Computed values

Formula  Symmetry  Case  Theory  Remark  Result  measured
tetragonal BaO2  I4/mmm  (001) surface, 13.7 Å film  r2SCAN+rVV10  -  calculated direct band gap 2.702 eV  -
Mg3TeO6  R-3  -  PBEsol  -  lattice parameter a 8.610 angstrom; cell parameter along the c axis 10.36 angstrom; mass density 4.442 g/cm³; mean nearest-neighbour (NN) spacing 1.961 angstrom; mean Te–neighbor distance (6 nearest neighbors) 1.933 angstrom  a = 8.615, c = 10.315 Å (single crystal, X-ray diffraction), density = 4.47 g/cm³ (rhombohedral Mg3TeO6 type, X-ray density)
Ga4Se3S  P3m1  neutral Ga vacancy defect (VGa) (site 1 of 4), 32 atoms per supercell, pure elements as reference  rev-vdW-DF2  doubtful: it includes the strain energy of another functional's geometry  defect formation enthalpy ΔH_f 2.19 eV  -
MgZn5O6  P3m1  neutral Zn vacancy (site 3 of 5), 36-atom cell, from the pure elements  MACE-MPA-0 (machine-learned potential)  -  defect formation enthalpy ΔH_f 4.41 eV  -
ScNbGa2  P4/mmm  (110)-oriented surface, 6.1 Å thick  PBE  -  work function Φ 3.84 eV  -
RuCoSi4  C2/m  (110) surface, 7.1 Å film  PBEsol  -  electronic density of states near the Fermi level (within about 0.2 eV) 0.470 states/eV per atom  -
Hg4TiGeSe8  C2  -  mBJ  -  effective mass of electrons 0.36 m0  -
CdS  -  (110)-cut slab, thickness: approx. 15 Å  HSE06@PBE  -  calculated bandgap 2.25 eV  -
SbVS4  P2/m  -  PBE+D3(BJ)  doubtful  electronic density of states near the Fermi level (within about 0.2 eV) 0.395 states/eV per atom  -
Sc3NTe3  P-62m  C substituting for N (CN), 1 out of 4  PBE  doubtful: it includes the strain energy of another functional's geometry  substitution energy 3.37 eV  -
CsCuZrN2  P-4m2  -  MACE-MPA-0 (machine-learned potential)  -  cell volume per atom 20.4 A^3/atom  -
CaMnSi  P4/nmm  (100)-oriented surface, 3.9 Å thick  RPBE  -  work function Φ 1.69 eV  -
BaGa2Au3  P-3m1  -  LDA  -  electronic density of states near the Fermi level (within about 0.4 eV) 0.407 states/eV per atom  -
ZrSSe  C2/m  Br substituting for S (BrS), 1 out of 12  r2SCAN+D3(BJ)  -  substitution energy 0.15 eV  -
monoclinic Nb6C5  -  (110)-oriented surface, 4.5 Å thick  BLYP  doubtful: it includes the strain energy of another functional's geometry  surface energy per unit area 2.31 J/m2  -
Sc2Nb2BC  Cm  S substituting for C (SC) (next to 4 Nb and 2 Sc), 1 out of 4  PBE  -  lattice parameter a 11.43 angstrom; unit-cell edge length b 6.521 angstrom; cell parameter along the c axis 6.598 angstrom; average distance from the impurity site to the 6 nearest atoms 2.438 angstrom; relative change in volume per atom 2.403 %  -
Pb4SSe3  P4/mmm  (110)-oriented surface, 9.1 Å thick  PBEsol  -  surface energy per unit area 0.30 J/m2  -
CaF2-type CoSi2  -  (111)-oriented surface, 12.3 Å thick  PBEsol  -  mean nearest-neighbour (NN) spacing 2.281 angstrom; geometric slab thickness excluding atomic radii 10.48 angstrom; shortest interatomic distance d_min 2.268 angstrom  -
Ga6P5As  P3m1  neutral interstitial H (H_i), 48 atoms per supercell  SCAN  doubtful: the moment doesn't fit the electron count, so bands are partly filled on this k-mesh  calculated max. energy gap near E_F 0.942 eV; calculated HOMO-LUMO energy gap ΔE_HL 0.000 eV  -
Al5P2As3  R3m  neutral As vacancy defect (VAs) (site 3 of 3), 40 atoms per supercell, pure elements as reference  PBE  doubtful: it includes the strain energy of another functional's geometry  defect formation enthalpy ΔH_f 3.58 eV  -
orthorhombic KNbO3  -  neutral Nb vacancy defect (VNb), 30 atoms per supercell, pure elements as reference  PBE  doubtful: it includes the strain energy of another functional's geometry  defect formation enthalpy ΔH_f 12.66 eV  -
ZrGe2  Cmcm  -  PET-OMat-S (machine-learned potential)  -  formation energy -0.61 eV per atom  -
cubic SrSnO3  -  -  r2SCAN+D3(BJ)  -  longitudinal acoustic velocity (polycrystalline average) 7.040 km s⁻¹; polycrystalline transverse sound velocity 4.074 km s⁻¹; Debye characteristic temperature from elastic data 568.0 K  -
ScAlN2  R-3m  (11-20) surface, 7.6 Å film  PET-OMat-S (machine-learned potential)  -  surface energy per unit area 2.60 J/m2  -